gallium(III) antimonide (GaSb) [F-43m], primary knock-on antimony atom, 17.2 eV PKA bonded to 4 Ga, 144-atom supercell, 0 K, recoil along [-0.08 -1 -0.75], 33° from the direction to a bonded neighbor, impact parameter 0.7 Å relative to the Sb atom 4.3 Å ahead, single trajectory; RPBE on r2SCAN geometries (remark: not checked against measurements); stored energy E_stored of the displacement damage after structural relaxation 2.81 eV
tungsten(IV) sulfide (WS2), primary knock-on tungsten atom, 2H polytype (6 S neighbours), 150-atom box at 0 K on the r2SCAN+rVV10 lattice, knock-on velocity parallel to [0.69 0.31 -1 -0.51], 31° from head-on at a bonded neighbour, clearing the S atom 2.1 Å ahead by 1.2 Å; r2SCAN molecular dynamics (remark: not checked against measurements); total formation energy of the relaxed defects left by a recoil of 17.2 eV 9.53 eV